DFT results

At the GGA-PBE level, the (100) surface of TiTaO4 (space group I-4m2) (5.9 Å film) shows a net magnetic moment of 0.0 μB per atom.
At the PBE0 level, a N-on-O substitution (N_O) in scheelite strontium tungsten oxide (12.5% N doping) shows a theoretical gap between filled and empty levels of 2.878 eV, a net spin moment of the cell of 1 μB and a largest spin moment on one atom of 0.570 μB.
According to LDA, Co3NiGeSi3 (space group Pm, no. 6) has a density of states within about 0.4 eV of the Fermi level of 0.439 states/eV per atom.
According to GGA-PBEsol, a (100)-cut slab of K2Au3 (≈7 Å thick, Au → Ag substitution at the outermost Au sites) has a mean distance to the nearest neighbour of 2.936 Å, a height between the outermost atoms of 5.448 Å and a distance from a replaced site to the nearest atom of the rest of the film of 2.714 Å.
According to MACE-MPA-0 (machine-learned potential), a neutral O vacancy (next to 4 Ge) in SnGeO2 (space group P4/nmm) (32-atom cell, from the pure elements) (remark: doubtful: it includes the strain energy of another functional's geometry) has a formation energy of 3.3 eV.
According to GGA-PBEsol, MgFeF4 (space group Cmmm, no. 65) has a lattice constant a of 6.665 Å, a lattice constant b of 6.809 Å, a lattice constant c of 3.023 Å, a density of 3.781 g/cm³, a mean distance to the nearest neighbour of 1.991 Å and a shortest distance between two atoms of 1.977 Å.
At the r²SCAN level, HfZrC2 (110) (space group P4/mmm, no. 123) (4.6 Å thick) (remark: doubtful: it includes the strain energy of another functional's geometry) shows a surface energy of 1.8 J/m².
At the GGA-PBE level, alpha′-Ag3In (111) (7.2 Å thick) shows a work function of 4.3 eV.
At the r²SCAN level, the (100) surface of Sc3AlN4 (space group I4/mmm) (6.6 Å film) shows an electron affinity of 2.7 eV.
According to PBEsol+U+D3, a Cu-on-Zn substitution (Cu_Zn) in LN-type zinc tin trioxide (substitution level 1/8) has a net spin moment of the cell of 1 μB and a largest spin moment on one atom of 0.596 μB.
At the r²SCAN level, GeSiO4 (space group I41md, no. 109) shows a hole mass (harmonic mean over directions) of 1.269 m_e.
According to WC, WC-type molybdenum mononitride (space group P-6m2, no. 187) has a density of states within about 0.2 eV of the Fermi level of 0.547 states/eV per atom and a mean Fermi velocity of 6.267 10⁵ m/s.
At the GGA-PBE level, a (010)-oriented surface of titanium orthosilicate (TiSiO4) (space group Cmmm, no. 65) (9.5 Å thick) shows an ionization potential of 7.3 eV.
According to GGA-PBEsol, an O-on-N substitution (O_N) (next to 2 Al) in In2Al2N3P (space group Cm, no. 8) (substitution level 1/12) has a substitution energy of -2.1 eV.
According to LDA, LaSiGeNbO8 (space group I-4m2, no. 119) has a mean electron effective mass of 2.56 electron masses.
At the GGA-PBE level, titanium monoaluminide (TiAl) (space group P-6m2, no. 187) shows a density of states within about 0.4 eV of the Fermi level of 1.099 states/eV per atom.